Calculations on CaZn2O3 [Immm] (on the lattice of SrZn2O3) with DFT-r2SCAN (remark: doubtful) yield a hole mass (harmonic mean over directions) of 1.152 m_e.
Calculations on Cr₆GaGe [Pm3̄] (biaxially strained by +1.2% in the (001) plane) with DFT-r2SCAN yield a density of states within about 0.2 eV of the Fermi level of 0.757 states/eV per atom, an energy relative to the unstrained cell of 5.119 meV/atom and a mean in-plane stress, positive in tension of 5.713 GPa.